Relaxed structures from a DFT study of Rh on Al's site in Al4Sb3As (P-43m)

They can include metastable forms and reference structures, such as a clean host or a free molecule. Learned potentials proposed many of the starting structures, and made any amorphous part.

A periodic cell (Al23As6RhSb18), relaxed in r2SCAN+rVV10:
48
Lattice="-6.0351 -6.0351 6.0351 -6.0351 6.0351 6.0351 -6.0351 0 -12.0703" pbc="T T T"
Sb -9.102 -0.061 -8.987
Al -7.476 1.448 -7.544
Al -10.644 -1.532 -7.358
As -6.041 0.038 -6.065
Sb -9.045 3.045 -6.067
As -12.078 0.003 -6.003
Sb -9.028 -3.087 -5.838
Rh -10.631 -4.767 -4.748
Al -13.483 -1.503 -4.584
Al -7.416 -1.416 -4.57
Al -10.605 1.465 -4.581
Al -4.611 1.496 -4.615
Sb -11.922 -3.173 -3.171
Sb -3.076 0.014 -3.056
Sb -15.048 -0.045 -2.966
Sb -9.014 0.021 -3.027
Sb -12.078 3.045 -3.011
Al -10.56 -1.514 -1.527
Al -10.625 4.698 -1.532
Al -4.572 -1.438 -1.43
Al -13.493 1.442 -1.404
Al -7.473 1.477 -1.445
As -12.002 -0.034 -0.055
Sb -9.062 3.085 -0.061
Sb -9.007 -3.007 0.011
As -6.033 0.016 0.009
As -0.195 -0.004 0
Al -13.523 -1.382 1.399
Al -10.587 1.458 1.404
Al -7.505 4.601 1.45
Al -1.531 -1.487 1.464
Al -7.447 -1.445 1.474
Al -4.604 1.437 1.498
Sb -12.097 -2.964 3.004
Sb -9.038 0.008 3.012
Sb -15.054 0.207 2.96
Sb -12.011 3.027 3.014
Sb -6.061 3.036 3.036
Sb -6.029 -3.053 3.061
Al -7.577 -4.588 4.563
Al -10.625 -1.43 4.592
Al -7.486 1.447 4.604
Al -13.436 1.484 4.623
Al -4.651 4.633 4.64
Sb -9.089 -3.018 6.055
As -12.06 -0.004 6.066
Sb -9.094 2.973 6.052
Al -10.604 1.404 7.532

A periodic cell (Al23As6RhSb18, atomic moments summing to 1.3 μB), relaxed in r2SCAN+rVV10:
48
Lattice="-6.0351 -6.0351 6.0351 -6.0351 6.0351 6.0351 -6.0351 0 -12.0703" pbc="T T T"
Sb -9.06 -0.032 -9.007
Al -7.503 1.454 -7.458
Al -10.619 -1.513 -7.416
Sb -9.026 -3.134 -5.96
As -12.06 -0.018 -6.017
As -6.059 0.01 -6.022
Sb -9.069 3.041 -6.029
Rh -10.684 -4.627 -4.654
Al -13.468 -1.507 -4.574
Al -7.474 -1.469 -4.576
Al -10.615 1.45 -4.58
Al -4.613 1.472 -4.585
Sb -12.002 -3.116 -3.007
Sb -15.053 -0.033 -3.019
Sb -9.046 -0.01 -3.02
Sb -3.038 0.006 -3.036
Sb -12.068 3.039 -3.033
Al -13.484 1.438 -1.465
Al -7.483 1.459 -1.459
Al -10.658 4.669 -1.494
Al -10.601 -1.469 -1.445
Al -4.573 -1.443 -1.438
Sb -9.06 3.073 -0.056
Sb -9.036 -3.011 0.027
As -12.037 0.007 -0.02
As -6.033 0.008 -0.006
Al -13.542 -1.379 1.415
Al -1.459 -1.435 1.444
Al -10.601 1.473 1.423
Al -7.49 4.592 1.442
Al -7.459 -1.438 1.464
Al -4.583 1.426 1.467
Sb -12.105 -2.969 3.008
Sb -6.023 -3.032 3.028
Sb -9.046 0.013 3.013
Sb -15.129 0.157 2.953
Sb -12.037 3.023 3.024
Sb -6.046 3.009 3.009
Al -7.502 -4.593 4.571
Al -10.615 -1.445 4.591
Al -7.473 1.439 4.602
Al -13.489 1.483 4.609
Al -4.602 4.593 4.576
Sb -9.052 -3.03 6.042
As -12.068 -0.001 6.037
Sb -9.052 3.008 6.046
As -6.062 6.027 6.002
Al -10.604 1.428 7.495

A periodic cell (Al23As6RhSb18, charge +2), relaxed in r2SCAN+rVV10:
48
Lattice="-6.0351 -6.0351 6.0351 -6.0351 6.0351 6.0351 -6.0351 0 -12.0703" pbc="T T T"
Sb -9.05 -0.043 -9.015
Al -7.453 1.391 -7.488
Sb -9.02 3.004 -6.063
As -6.031 -0.01 -6.017
Sb -9.092 -3.102 -5.941
Rh -10.666 -4.685 -4.679
Al -10.609 1.452 -4.59
Al -4.61 1.469 -4.568
Al -13.54 4.556 -4.557
Al -7.461 -1.45 -4.54
Sb -11.947 -3.125 -3.115
Sb -15.039 -0.049 -3.032
Sb -9.034 0.011 -3.025
Sb -3.022 0.003 -3.024
Sb -12.076 3.013 -3.001
Al -16.619 -1.472 -1.47
Al -10.545 -1.454 -1.45
Al -10.663 4.615 -1.457
Al -4.577 -1.442 -1.442
Al -13.508 1.395 -1.444
Al -7.459 1.457 -1.439
Sb -9.039 -3.042 0.015
As -12.036 -0.02 -0.031
As -6.023 -0.004 -0.005
Sb -9.033 3.059 -0.036
Al -13.51 -1.423 1.387
Al -7.454 -1.445 1.446
Al -10.589 1.449 1.404
Al -7.475 4.61 1.441
Al -4.581 1.424 1.467
Sb -15.143 0.104 2.943
Sb -12.096 -2.975 3.022
Sb -6.011 -3.046 3.004
Sb -9.038 0.001 2.997
Sb -12.025 2.998 3.008
Sb -6.043 3.019 3.002
Al -7.499 -4.56 4.564
Al -4.636 -1.477 4.624
Al -10.604 -1.439 4.579
Al -13.465 1.482 4.614
Al -7.484 1.454 4.571
Sb -9.057 -3.034 6.039
As -12.057 -0.012 6.027
As -6.027 0.021 6.027
Sb -9.047 3.008 6.028
As -6.056 6.005 6.005
Al -7.428 -1.474 7.421
Al -10.593 1.418 7.474

A periodic cell (Al23As6RhSb18, charge -2, atomic moments summing to 1.3 μB), relaxed in r2SCAN+rVV10:
48
Lattice="-6.0351 -6.0351 6.0351 -6.0351 6.0351 6.0351 -6.0351 0 -12.0703" pbc="T T T"
Sb -9.043 -0.002 -9.04
Al -7.452 1.524 -7.536
Al -10.566 -1.477 -7.423
As -6.055 0.023 -6.066
As -12.059 0.001 -6.023
Sb -9.049 3.052 -6.037
Sb -9.132 -3.1 -5.901
Rh -10.669 -4.782 -4.657
Al -7.503 -1.456 -4.64
Al -10.613 1.475 -4.582
Al -4.607 1.458 -4.631
Al -13.457 -1.483 -4.533
Sb -11.927 -3.107 -3.113
Sb -3.053 0.004 -3.068
Sb -6.051 -3.007 -3.01
Sb -15.047 -0.008 -2.984
Sb -9.047 -0.002 -3.022
Sb -12.07 3.05 -3.019
Al -10.664 -1.458 -1.476
Al -4.579 -1.456 -1.46
Al -7.486 1.454 -1.459
Al -10.59 4.651 -1.486
Al -13.537 1.519 -1.396
As -0.09 -0.011 -0.083
Sb -9.041 -2.995 -0.007
As -12.072 0.016 0.005
As -6.031 -0.001 -0.012
Sb -9.067 3.018 -0.009
Al -1.442 -1.424 1.411
Al -4.57 1.429 1.44
Al -13.553 -1.383 1.488
Al -7.47 -1.448 1.458
Al -10.633 1.455 1.459
Al -7.485 4.566 1.45
Sb -12.069 -3.006 3.008
Sb -6.02 -3.009 3.04
Sb -9.048 0.005 3.03
Sb -15.082 0.124 3.027
Sb -6.022 2.995 3.005
Al -7.513 -4.61 4.549
Al -10.614 -1.458 4.607
Al -13.485 1.424 4.63
Al -7.471 1.45 4.605
Al -4.625 4.614 4.598
Sb -9.029 -3.018 6.043
Sb -9.07 2.999 6.049
As -12.04 -0.012 6.082
Al -10.598 1.426 7.531

A periodic cell (Al23As6RhSb18, charge -4), relaxed in r2SCAN+rVV10:
48
Lattice="-6.0351 -6.0351 6.0351 -6.0351 6.0351 6.0351 -6.0351 0 -12.0703" pbc="T T T"
Al -7.428 1.546 -7.558
Al -10.517 -1.433 -7.483
As -6.033 0.031 -6.09
Sb -9.053 3.02 -6.04
Sb -9.171 -3.07 -5.949
Rh -10.705 -4.621 -4.652
Al -7.515 -1.456 -4.71
Al -4.586 1.433 -4.633
Al -10.63 1.472 -4.594
Al -13.479 -1.452 -4.507
Sb -11.965 -3.052 -3.098
Sb -6.109 -3.015 -3.017
Sb -15.091 0.016 -2.98
Sb -9.071 -0.039 -3.035
Sb -3.018 -0.005 -3.047
Sb -12.074 3.024 -3.014
Sb -6.039 2.988 -3.03
Al -4.583 -1.495 -1.484
Al -7.503 1.408 -1.468
Al -10.568 4.63 -1.499
Al -10.741 -1.43 -1.448
Al -13.577 1.547 -1.38
Sb -9.061 -3.008 -0.042
As -18.043 0.005 0.006
As -12.129 0.038 0.044
As -6.031 -0.036 -0.028
Sb -9.083 2.968 -0.001
Al -7.491 -1.479 1.442
Al -4.557 1.42 1.397
Al -7.495 4.521 1.446
Al -13.598 -1.401 1.526
Al -10.671 1.451 1.48
Sb -15.203 0.116 2.937
Sb -6.026 -3.001 3.044
Sb -9.072 -0.019 3.02
Sb -2.956 0.025 2.957
Sb -6.013 2.956 2.986
Al -7.414 -4.66 4.623
Al -10.62 -1.497 4.605
Al -13.566 1.337 4.564
Al -7.478 1.426 4.594
Al -4.635 4.585 4.605
Sb -9 -3.027 6.033
As -6.026 -0.013 6.027
Sb -9.079 2.97 6.048
As -12.067 -0.049 6.064
Al -7.417 4.599 7.399
Al -10.646 1.413 7.519

A periodic cell (Al23As6RhSb18, charge -3, atomic moments summing to 0.7 μB), relaxed in r2SCAN+rVV10:
48
Lattice="-6.0351 -6.0351 6.0351 -6.0351 6.0351 6.0351 -6.0351 0 -12.0703" pbc="T T T"
Sb -9.022 0.009 -9.046
Al -7.472 1.549 -7.498
Al -10.533 -1.48 -7.426
As -6.046 0.041 -6.059
As -12.053 -0.016 -6.018
Sb -9.07 3.059 -6.01
Sb -9.102 -3.115 -5.921
Rh -10.737 -4.619 -4.652
Al -7.5 -1.458 -4.666
Al -10.624 1.479 -4.579
Al -4.59 1.46 -4.618
Al -13.463 -1.48 -4.501
Sb -11.973 -3.072 -3.023
Sb -6.065 -2.997 -3.001
Sb -15.058 0.01 -2.981
Sb -9.062 -0.023 -3.027
Sb -3.025 0.007 -3.048
Sb -12.06 3.064 -3.03
Al -4.57 -1.465 -1.461
Al -7.499 1.44 -1.468
Al -10.59 4.685 -1.508
Al -10.694 -1.433 -1.432
Al -13.523 1.546 -1.408
Sb -9.037 -2.994 -0.01
As -6.03 -0.007 -0.018
As -12.086 0.05 0.033
Sb -9.076 3.025 -0.025
Al -1.414 -1.401 1.396
Al -4.562 1.421 1.431
Al -7.486 4.548 1.449
Al -7.472 -1.45 1.462
Al -13.574 -1.362 1.506
Al -10.639 1.479 1.471
Sb -15.164 0.169 2.941
Sb -12.077 -3.009 3.01
Sb -6.019 -3.004 3.047
Sb -9.055 0.007 3.032
Sb -6.016 2.976 2.997
Al -7.455 -4.636 4.596
Al -10.612 -1.471 4.611
Al -13.53 1.392 4.587
Al -7.464 1.439 4.614
Al -4.623 4.608 4.593
Sb -9.012 -3.025 6.045
As -12.058 -0.019 6.067
Sb -9.064 2.995 6.059
Al -10.616 1.425 7.524
As -12.063 -0.005 12.035

A periodic cell (Al23As6RhSb18, charge -1, atomic moments summing to 0.7 μB), relaxed in r2SCAN+rVV10:
48
Lattice="-6.0351 -6.0351 6.0351 -6.0351 6.0351 6.0351 -6.0351 0 -12.0703" pbc="T T T"
Sb -9.077 -0.024 -8.997
Al -7.515 1.507 -7.484
Al -10.603 -1.532 -7.396
As -12.056 -0.017 -6.007
As -6.109 0.009 -6.039
Sb -9.081 3.096 -6.019
Sb -9.118 -3.204 -5.913
Rh -10.642 -4.863 -4.615
Al -13.443 -1.541 -4.557
Al -7.523 -1.512 -4.608
Al -10.617 1.477 -4.577
Al -4.652 1.472 -4.624
Sb -11.946 -3.2 -3.085
Sb -3.089 0.007 -3.087
Sb -15.005 -0.037 -2.997
Sb -9.053 -0.013 -3.029
Sb -12.064 3.096 -3.041
Al -10.631 -1.506 -1.49
Al -7.496 1.465 -1.472
Al -10.627 4.711 -1.492
Al -4.576 -1.436 -1.445
Al -13.487 1.496 -1.443
Sb -9.039 -2.993 0.033
As -12.034 0.01 -0.036
As -6.04 0.023 -0.011
Sb -9.066 3.067 -0.048
Al -1.45 -1.366 1.414
Al -10.606 1.468 1.428
Al -7.466 -1.419 1.466
Al -13.549 -1.33 1.451
Al -4.591 1.434 1.471
Al -7.491 4.585 1.45
Sb -12.104 -2.963 3.002
Sb -6.025 -3.016 3.019
Sb -9.043 0.029 3.033
Sb -12.046 3.028 3.03
Sb -6.041 3.021 3.026
Sb -15.014 0.213 3.084
Al -7.578 -4.571 4.492
Al -10.62 -1.438 4.6
Al -7.466 1.452 4.624
Al -13.413 1.492 4.704
As -6.154 -5.946 5.921
Sb -9.063 -3.022 6.04
As -12.017 -0.001 6.104
Sb -9.049 3.029 6.058
Al -10.556 1.432 7.538
Al -10.67 -1.373 10.629

A periodic cell (Al23As6RhSb18, charge -1, atomic moments summing to 1.9 μB), relaxed in r2SCAN+rVV10 with forces of up to 0.11 eV/Å left:
48
Lattice="-6.0351 -6.0351 6.0351 -6.0351 6.0351 6.0351 -6.0351 0 -12.0703" pbc="T T T"
Sb -9.039 0.005 -9.048
Al -10.598 -1.445 -7.457
Al -7.458 1.483 -7.501
Sb -9.09 -3.037 -5.977
As -12.066 0.012 -6.029
As -6.034 0.016 -6.041
Sb -9.044 3.028 -6.035
Rh -10.663 -4.622 -4.633
Al -13.488 -1.448 -4.558
Al -7.491 -1.439 -4.605
Al -10.619 1.469 -4.581
Al -4.593 1.461 -4.595
Sb -12.005 -3.045 -3.056
Sb -6.045 -3.007 -3.01
Sb -15.08 0.002 -3
Sb -9.052 0.008 -3.013
Sb -3.023 0.011 -3.025
Sb -12.074 3.03 -3.007
Al -10.61 4.62 -1.464
Al -10.64 -1.439 -1.448
Al -4.584 -1.447 -1.449
Al -13.536 1.484 -1.419
Al -7.483 1.456 -1.446
Sb -9.048 -3.006 -0.001
As -12.079 0.015 0.008
As -6.031 0.005 0.001
Sb -9.06 3.024 0
Al -4.573 1.446 1.447
Al -13.539 -1.415 1.468
Al -7.477 -1.446 1.457
Al -10.632 1.458 1.454
Al -7.486 4.586 1.452
Sb -12.073 -3.005 3.021
Sb -6.03 -3.01 3.034
Sb -9.054 0.008 3.023
Sb -15.129 0.065 2.983
Sb -6.031 3.012 3.011
Al -7.473 -4.6 4.597
Al -10.617 -1.447 4.6
Al -13.529 1.435 4.585
Al -7.48 1.455 4.596
Al -4.598 4.594 4.598
Sb -9.036 -3.01 6.042
As -12.071 0.002 6.047
Sb -9.063 3.013 6.045
As -6.041 6.029 6.028
Al -10.624 1.442 7.502
Al -7.474 4.594 7.473

A periodic cell (Al23As6RhSb18, charge +1, atomic moments summing to 0.6 μB), relaxed in r2SCAN+rVV10:
48
Lattice="-6.0351 -6.0351 6.0351 -6.0351 6.0351 6.0351 -6.0351 0 -12.0703" pbc="T T T"
Sb -9.078 -0.042 -8.996
Al -7.466 1.427 -7.508
Al -10.672 -1.487 -7.401
Sb -9.037 3.031 -6.061
As -12.079 0.024 -6.013
As -6.037 0.025 -6.033
Sb -9.063 -3.064 -5.891
Rh -10.661 -4.688 -4.703
Al -13.483 -1.477 -4.609
Al -10.612 1.468 -4.578
Al -4.61 1.494 -4.583
Al -7.439 -1.416 -4.544
Sb -11.936 -3.114 -3.115
Sb -15.057 -0.035 -2.993
Sb -9.028 0.031 -3.018
Sb -3.053 0.019 -3.029
Sb -12.087 3.034 -2.998
Al -10.553 -1.464 -1.472
Al -10.655 4.658 -1.485
Al -4.583 -1.428 -1.429
Al -13.511 1.425 -1.416
Al -7.469 1.48 -1.436
Sb -9.026 -3.011 0.022
As -12.026 -0.013 -0.033
As -6.034 0.018 0.01
As -0.101 -0.023 -0.004
Sb -9.05 3.083 -0.043
Al -13.524 -1.396 1.395
Al -10.591 1.467 1.412
Al -1.508 -1.481 1.477
Al -7.456 -1.435 1.468
Al -4.598 1.442 1.49
Al -7.497 4.617 1.452
Sb -12.101 -2.956 3.018
Sb -6.032 -3.041 3.042
Sb -9.044 0.014 3.01
Sb -15.116 0.156 2.954
Sb -12.024 3.023 3.016
Sb -6.064 3.034 3.023
Al -7.538 -4.572 4.579
Al -10.62 -1.423 4.593
Al -13.468 1.495 4.615
Al -7.494 1.459 4.595
Al -4.606 4.595 4.602
As -12.072 0.006 6.047
Sb -9.081 3 6.045
Sb -9.078 -3.016 6.053
Al -10.611 1.423 7.507

A periodic cell (Al23As6RhSb18), relaxed in r2SCAN+rVV10:
48
Lattice="-6.0351 -6.0351 6.0351 -6.0351 6.0351 6.0351 -6.0351 0 -12.0703" pbc="T T T"
Sb -9.087 -0.07 -8.996
Al -7.484 1.428 -7.519
Al -10.653 -1.543 -7.391
Sb -9.05 3.047 -6.051
As -12.068 -0.01 -6.015
As -6.093 -0.026 -6.04
Sb -9.148 -3.182 -5.86
Rh -10.628 -4.899 -4.623
Al -13.452 -1.545 -4.607
Al -7.506 -1.509 -4.563
Al -10.614 1.455 -4.576
Al -4.652 1.453 -4.617
Sb -11.91 -3.199 -3.154
Sb -3.093 -0.018 -3.084
Sb -15.009 -0.08 -2.995
Sb -9.037 -0.003 -3.02
Sb -12.087 3.046 -3.009
Al -10.579 -1.524 -1.502
Al -7.477 1.452 -1.454
Al -10.629 4.662 -1.489
Al -4.579 -1.454 -1.44
Al -13.51 1.422 -1.408
As -0.138 0.062 -0.092
Sb -9.033 -3.031 0.032
As -12.019 -0.039 -0.036
As -6.038 -0.003 -0.002
Sb -9.054 3.048 -0.045
Al -13.536 -1.383 1.434
Al -1.466 -1.428 1.431
Al -10.594 1.441 1.423
Al -7.464 -1.447 1.464
Al -4.599 1.413 1.484
Al -7.49 4.576 1.452
Sb -6.028 -3.052 3.02
Sb -12.099 -2.982 3.012
Sb -9.038 0 3.027
Sb -12.033 2.998 3.028
Sb -6.048 3.01 3.028
Sb -14.999 0.183 3.083
Al -7.592 -4.593 4.492
Al -10.616 -1.453 4.599
Al -7.479 1.44 4.608
Al -4.631 4.62 4.603
Al -13.394 1.47 4.707
Sb -9.075 -3.051 6.041
As -12.011 -0.025 6.105
Sb -9.058 3.002 6.05
Al -10.553 1.407 7.538

A periodic cell (Al47As12RhSb36, charge +2), relaxed in r2SCAN+rVV10:
96
Lattice="6.0351 12.0703 6.0351 6.0351 6.0351 -12.0703 -6.0351 12.0703 -6.0351" pbc="T T T"
Al 1.398 16.688 -13.537
Al 4.6 25.591 -13.503
Sb 3.009 15.122 -12.095
As -0.008 18.095 -12.044
Sb 3.011 21.114 -12.048
Al 4.62 10.601 -10.669
Al 1.447 13.51 -10.632
Al -1.467 16.635 -10.608
Al 4.58 16.667 -10.623
Al 1.444 19.543 -10.6
Al 4.597 22.697 -10.605
Sb 6.158 8.978 -9.127
Sb 3.056 12.05 -9.065
Sb 6.03 15.094 -9.06
Sb 3.013 24.134 -9.05
Sb 6.029 27.145 -9.061
Sb -0.016 15.076 -9.022
Sb 3.016 18.1 -9.044
Sb 0.001 21.117 -9.045
Sb 6.032 21.113 -9.049
Al 4.621 7.431 -7.499
Al 1.463 10.598 -7.503
Al 7.524 10.639 -7.46
Al -1.459 13.468 -7.451
Al 4.597 13.52 -7.487
Al 1.454 16.648 -7.473
Al 7.471 16.665 -7.481
Al 4.584 19.549 -7.476
Al 10.599 19.566 -7.504
Al 1.447 22.687 -7.476
Al 7.478 22.69 -7.482
Al 4.586 25.575 -7.476
Sb 3.053 9.038 -6.055
Sb 9.035 15.077 -6.052
As 12.038 18.076 -6.064
As 0.029 12.058 -6.044
As 6.032 12.061 -6.043
Sb 3.026 15.081 -6.036
As -0.003 18.098 -6.039
As 6.029 18.103 -6.033
Sb 3.016 21.119 -6.035
Sb 9.043 21.111 -6.034
As 6.036 24.133 -6.032
Sb 3.015 27.148 -6.04
Sb -3.083 15.014 -5.91
Rh -4.664 13.442 -4.668
Al 1.441 7.475 -4.59
Al 4.597 10.611 -4.583
Al -1.462 10.651 -4.637
Al 1.472 13.507 -4.593
Al 7.484 13.509 -4.579
Al 10.602 16.634 -4.572
Al 4.593 16.652 -4.588
Al 1.457 19.547 -4.583
Al 7.472 19.545 -4.588
Al 4.59 22.683 -4.588
Al -1.419 16.677 -4.546
Sb -3.098 12.192 -3.103
Sb 3.006 6.016 -2.978
Sb -0.023 9.082 -3.024
Sb 3.028 12.065 -3.021
Sb 0.025 15.079 -3.025
Sb 6.035 15.084 -3.02
Sb 3.02 18.099 -3.021
Sb 9.046 18.099 -3.024
Sb -0.017 21.114 -3.031
Sb 6.029 21.113 -3.019
Sb 3.011 24.135 -3.022
Al -1.467 7.486 -1.466
Al 1.449 10.631 -1.457
Al 4.593 13.514 -1.451
Al 1.462 22.672 -1.463
Al 1.404 4.564 -1.412
Al 4.586 7.485 -1.438
Al -1.431 13.561 -1.433
Al 7.48 16.647 -1.445
Al 1.464 16.663 -1.437
Al 4.593 19.54 -1.447
As -0.003 6.06 -0.004
Sb 3.012 9.059 -0.006
As -0.012 12.063 -0.014
As 6.037 12.068 -0.005
Sb 3.021 15.078 -0.003
As -0.003 18.091 -0.002
As 6.037 18.097 0.002
Sb 3.009 21.111 -0.005
Al 1.447 7.503 1.446
Al 4.589 10.63 1.437
Al 1.439 13.527 1.439
Al 7.48 13.51 1.44
Al 4.587 16.654 1.445
Al 1.446 19.539 1.447
Sb 3.014 6.049 3.012
Sb 3.002 12.054 3.002
Sb 6.035 15.076 3.011
Sb 3.011 18.09 3.012

A periodic cell (Al47As12RhSb36, charge -2, atomic moments summing to 1.3 μB), relaxed in r2SCAN+rVV10:
96
Lattice="6.0351 12.0703 6.0351 6.0351 6.0351 -12.0703 -6.0351 12.0703 -6.0351" pbc="T T T"
Sb 0.008 15.136 -15.102
Al 1.5 16.723 -13.563
Sb 3.033 9.057 -12.072
As -0.001 12.086 -12.078
Sb 3.009 15.09 -12.087
As 0.006 18.115 -12.087
Sb 3.032 21.139 -12.087
Al 4.651 10.564 -10.579
Al 1.459 13.517 -10.619
Al 4.586 16.647 -10.631
Al -1.431 16.671 -10.63
Al 1.458 19.564 -10.648
Al 4.582 22.702 -10.624
Sb 3.036 6.046 -9.058
Sb 6.182 8.964 -9.138
Sb 0.001 9.068 -9.057
Sb 3.027 12.045 -9.063
Sb -0.011 15.074 -9.055
Sb 6.03 15.074 -9.058
Sb 3.02 18.109 -9.064
Sb 6.042 21.136 -9.053
Sb -3.022 12.081 -9.035
Sb 3.022 24.16 -9.047
Al 4.645 7.532 -7.537
Al 1.444 10.636 -7.468
Al 7.437 10.595 -7.505
Al 4.576 13.507 -7.484
Al 7.479 16.646 -7.489
Al 1.446 16.652 -7.502
Al 4.589 19.559 -7.489
Al 1.448 22.699 -7.487
Al 7.495 22.699 -7.472
Al 4.603 25.627 -7.497
Al -1.497 13.568 -7.428
Sb 3.019 9.038 -6.051
As 0.011 18.1 -6.057
Sb 3.015 3.033 -6.037
As -0.006 6.05 -6.038
Sb -3.029 9.101 -6.028
As -0.014 12.079 -6.032
As 6.016 12.064 -6.028
Sb 3.012 15.088 -6.035
Sb 9.028 15.065 -6.032
As 6.038 18.109 -6.037
Sb 3.024 21.134 -6.035
Sb -3.096 15 -5.89
Rh -4.671 13.352 -4.677
Al 1.455 7.481 -4.579
Al 4.57 10.616 -4.593
Al 1.425 13.529 -4.58
Al 7.46 13.507 -4.592
Al -1.466 16.633 -4.635
Al 4.585 16.663 -4.588
Al 10.616 16.674 -4.641
Al 1.446 19.543 -4.612
Al 7.495 19.562 -4.587
Al 4.581 22.72 -4.581
Al -1.489 10.688 -4.538
Sb 0 3.021 -3.002
Sb -3.02 6.05 -3.021
Sb 3.01 6.009 -3.01
Sb -0.012 9.054 -3.029
Sb 6.038 9.053 -3.025
Sb 3.01 12.074 -3.018
Sb -3.044 12.213 -3.048
Sb -0.014 15.104 -3.007
Sb 6.036 15.097 -3.013
Sb -3.01 18.073 -3.012
Sb 3.026 18.124 -3.015
Sb 0.006 21.101 -3.044
Al 4.589 7.472 -1.461
Al 1.442 10.612 -1.451
Al 1.448 16.667 -1.455
Al 7.49 16.684 -1.456
Al -1.462 19.553 -1.464
Al 1.395 22.71 -1.454
Al 1.495 4.528 -1.385
Al -1.434 7.477 -1.437
Al -1.436 13.491 -1.439
Al 4.582 13.523 -1.447
Al 4.575 19.592 -1.433
As 0.006 6.015 0.003
Sb 3.014 9.039 -0.008
As 0.014 12.059 0.012
As 6.035 12.074 0.002
Sb 3.02 15.101 0.005
As 0.001 18.118 -0.001
Al 4.582 10.611 1.442
Al 1.44 13.515 1.438
Al 1.446 19.582 1.445
Al 1.456 7.453 1.454
Al 7.485 13.527 1.459
Al 4.6 16.664 1.459
Sb 2.989 12.064 2.988
Al 4.564 13.488 4.563
As 5.943 12.029 5.943

A periodic cell (Al47As12RhSb36, charge -1, atomic moments summing to 0.6 μB), relaxed in r2SCAN+rVV10:
96
Lattice="6.0351 12.0703 6.0351 6.0351 6.0351 -12.0703 -6.0351 12.0703 -6.0351" pbc="T T T"
Sb 0 15.176 -15.118
Al 1.472 16.76 -13.564
As 6.039 12.034 -12.061
As -0.013 12.105 -12.085
Sb 3.014 15.116 -12.107
As -0.007 18.118 -12.062
As 6.068 18.078 -12.034
Sb 3.039 21.144 -12.045
Al 4.66 10.52 -10.597
Al 1.472 13.518 -10.635
Al 4.583 16.644 -10.614
Al -1.444 16.662 -10.615
Al 1.456 19.559 -10.625
Al 4.592 22.725 -10.606
Al 7.479 25.642 -10.624
Sb 3.01 6.053 -9.06
Sb 6.174 8.876 -9.125
Sb -0.005 9.081 -9.066
Sb 3.055 12.032 -9.075
Sb -3.022 12.084 -9.063
Sb 0.003 15.071 -9.056
Sb 6.029 15.062 -9.056
Sb 3.014 18.101 -9.049
Sb 0.001 21.113 -9.045
Sb 6.039 21.139 -9.049
Sb 3.021 24.172 -9.04
Al 10.533 19.56 -7.569
Al 4.606 7.501 -7.503
Al 1.459 10.625 -7.482
Al 7.461 10.552 -7.514
Al -1.466 13.528 -7.463
Al 4.588 13.494 -7.479
Al 1.444 16.644 -7.483
Al 7.467 16.646 -7.489
Al 4.585 19.558 -7.49
Al 1.449 22.701 -7.486
Al 7.477 22.722 -7.479
Al 4.598 25.657 -7.504
Sb 3.005 3.046 -6.04
As -0.013 6.069 -6.047
Sb 3.016 9.038 -6.029
Sb -3.047 9.137 -6.034
As 6.038 12.039 -6.043
As 0.015 12.079 -6.045
Sb 3.023 15.081 -6.033
Sb 9.04 15.082 -6.04
As -0.013 18.069 -6.03
As 6.031 18.109 -6.039
Sb 3.011 21.121 -6.04
Sb 9.04 21.137 -6.049
Sb -3.089 14.904 -5.891
Al 10.608 16.725 -4.653
Al 1.441 7.476 -4.561
Al 4.587 10.611 -4.587
Al -1.481 10.715 -4.568
Rh -4.622 13.251 -4.626
Al 1.445 13.524 -4.578
Al 7.472 13.509 -4.601
Al -1.48 16.582 -4.599
Al 4.584 16.666 -4.585
Al 1.432 19.54 -4.598
Al 7.477 19.567 -4.594
Al 4.575 22.716 -4.603
Sb 2.994 5.987 -2.974
Sb -3.028 6.061 -3.028
Sb -0.03 9.077 -3.022
Sb 3.02 12.067 -3.017
Sb -2.957 12.285 -2.976
Sb 0.031 15.11 -2.99
Sb 6.032 15.089 -3.022
Sb -3.014 18.063 -3.013
Sb 3.031 18.138 -3.013
Sb -0.003 21.115 -3.031
Al 7.472 16.684 -1.461
Al -1.462 19.552 -1.462
Al 1.385 22.757 -1.463
Al 1.463 4.479 -1.367
Al -1.438 7.471 -1.439
Al 4.588 7.455 -1.446
Al 1.456 10.609 -1.447
Al -1.355 13.549 -1.355
Al 4.581 13.525 -1.447
Al 1.468 16.693 -1.438
Al 4.569 19.62 -1.435
Sb 3.016 9.025 -0.003
As 6.032 12.075 -0.003
Sb 3.022 15.104 0.007
As 0.005 18.132 0.006
Al 4.582 10.611 1.434
Al 1.441 13.528 1.442
Al 7.477 13.533 1.445
Al 4.591 16.688 1.443
Al 1.454 7.446 1.455
Sb 2.968 12.045 2.969
Sb 6.018 15.1 3.006
As 5.921 12.138 5.914
